compound; system; method; remark; result
otherwise hydrogen-terminated Si(111) surface; "band of the Si-Ge stretch of GeH3 bonded to Si (mixed with the motion of the slab's own bonds; one mode per cell) at the reacting site after the step GeH4(g) → GeH3* + H* (at two neighbouring top atoms (bare Si and bare Si)), cell area 1.2 nm²"; GGA-PBEsol; the product may have lower forms; mean length of the stretching bonds 2.380 Å
amorphous SiO₂ surface with 4.1 OH groups per nm²; band of the Si-H stretch of SiH2 bonded to two O (2 modes per cell) at the reacting site after the step O-H* + O-SiH3* → (O)2SiH2* + H2 (earlier: SiH3(NiPr2) binds at O-H and loses NiPr2 as HNiPr2), cell area 1.5 nm²; rev-vdW-DF2; "one small patch, and a learned potential made the glass; the product may have lower forms"; mean length of the stretching bonds 1.482 Å
hydroxylated α-Al₂O₃(0001) surface with 15.3 bridging OH groups per nm²; "band of the Si-O stretch of O bonded to two Al and Si (mixed with the skeletal bend at Si bonded to three C and O; one mode per cell) at the reacting site after the step O-H* + SiMe3Cl → O-SiMe3* + HCl, cell area 1.4 nm²"; HSE06-D3(BJ); the product may have lower forms; mean length of the stretching bonds 1.653 Å
β-Si3N4(0001) with 6.0 NH2 and 6.0 NH per nm²; band of the antisymmetric Si-N stretch of NH bonded to two Si (one mode per cell) at the reacting site before the step N-H* + Hf(OMe)4 → N-Hf(OMe)3* + MeOH, 1.5 nm² cell; GGA-PBEsol; -; mean length of the stretching bonds 1.718 Å
zincblende ZnS(110) surface with one H₂S adsorbed per surface Zn atom and 1/3 of the molecules dissociated to SH + H; band of the Zn-S stretch of SH bonded to Zn (2 modes per cell), cell area 1.2 nm²; r2SCAN+rVV10; -; "mean length of the stretching bonds 2.287 Å; Cartesian force constant between the bond's two atoms (along the bond) 6.0 eV/Å²; share of the named motion in the band 76 %"
Ge(100)-(2×1)-H phase with all dimers doubly occupied as H–Ge–Ge–H; "band of the symmetric Hf-N stretch of N bonded to two C and Hf (mixed with the rock of CH3 bonded to N; one mode per cell) at the reacting site after the step Ge-H* + Hf(NMe2)4 → Ge-Hf(NMe2)3* + HNMe2, cell area 1.3 nm²"; rev-vdW-DF2; the product may have lower forms; mean length of the stretching bonds 2.014 Å
hydroxylated monoclinic HfO2(-111), with 2.3 terminal OH and 2.3 bridging OH per nm²; "band of the O-H stretch of hydrogen-bonded OH bonded to two Hf (the highest in wavenumber of 3 such; one mode per cell) at the reacting site after the step (O)2HfCl2* + H2O → (O)2HfCl(OH)* + HCl (earlier: HfCl4 binds at O-H and loses Cl as HCl, then the grafted group loses Cl as HCl to another O-H), 1.3 nm² cell"; r2SCAN+rVV10; the product may have lower forms; "mean length of the stretching bonds 0.970 Å; Cartesian force constant between the bond's two atoms (along the bond) 44.9 eV/Å²; hydrogen-bond length from H to O 1.95 Å"
hydroxylated tetragonal SrTiO3(001), SrO-ended, with 3.3 OH that bridge two Sr and 3.3 lattice OH per nm²; band of the O-H stretch of hydrogen-bonded OH bonded to two Sr and Ti (4 modes per cell), cell area 1.2 nm²; GGA-PBEsol; the real surface's full reconstruction is left out; mean length of the stretching bonds 1.040 Å